{"compound": "zinc blende AlP", "space_group": "F-43m, cubic", "system": "-1% uniaxial strain along [111]", "method": "PET-OMAD-S (machine-learned potential)", "energy relative to the unstrained cell [meV/atom]": 0.866, "uniaxial stress, positive in tension [GPa]": -1.360}
{"compound": "cubic AlAs", "system": "+4.5% uniaxial strain along [001], other dimensions held", "method": "PBEsol", "energy relative to the unstrained cell [meV/atom]": 15.16, "uniaxial stress, positive in tension [GPa]": 4.688}
{"compound": "SnSi3", "space_group": "Fmm2", "system": "+1% biaxial strain in the (001) plane", "method": "GFN1-xTB (tight binding)", "energy relative to the unstrained cell [meV/atom]": 1.706, "mean in-plane stress, positive in tension [GPa]": 1.080}
{"compound": "ordered Mg0.5Cd0.5S", "space_group": "P3m1, trigonal", "system": "+1.5% uniaxial strain along [0001]", "method": "RPBE", "energy relative to the unstrained cell [meV/atom]": 1.037, "uniaxial stress, positive in tension [GPa]": 0.883}
{"compound": "cubic TeZn", "system": "-0.8% biaxial strain in the (001) plane", "method": "r2SCAN", "energy relative to the unstrained cell [meV/atom]": 0.742, "mean in-plane stress, positive in tension [GPa]": -0.554}
{"compound": "C2Ca-I", "system": "+1.5% uniaxial strain along [110]", "method": "r2SCAN", "energy relative to the unstrained cell [meV/atom]": 1.061, "uniaxial stress, positive in tension [GPa]": 1.490}
{"compound": "AlB2-type B2Ti", "space_group": "P6/mmm, hexagonal", "system": "+1% biaxial strain in the (0001) plane", "method": "r2SCAN", "energy relative to the unstrained cell [meV/atom]": 3.671, "mean in-plane stress, positive in tension [GPa]": 6.708}
{"compound": "ordered Ga0.5Al0.5N", "space_group": "R-3m, rhombohedral", "system": "+1% biaxial strain in the (11-20) plane", "method": "PET-OMat-S (machine-learned potential)", "energy relative to the unstrained cell [meV/atom]": 2.954, "mean in-plane stress, positive in tension [GPa]": 5.195}